r²SCAN+U gives AgCrNpO6 (P-31c) a magnitude of m_s(Ag) with SOC of 0.40 Bohr magnetons, a magnitude of m_s(Cr) with SOC of 1.76 Bohr magnetons, a magnitude of m_s(Np) with SOC of 1.05 Bohr magnetons, a magnitude of m_s(O) with SOC of 0.18 Bohr magnetons and a total spin magnetization with SOC of 1.96 μB per formula unit.